With GGA-PBEsol, we obtain for K2PbHfSe4 [P2/m] a lattice parameter a of 7.392 Å, a lattice parameter b of 4.062 Å, a c lattice constant of 7.800 Å, a theoretical density of 5.768 g cm⁻³, an average nearest-neighbor distance of 2.868 Å and a β angle of the conventional unit cell of 106.6 degrees.
With HSE, we obtain for TaLuO4 [#88] a ΔEf of -3.4 eV per atom.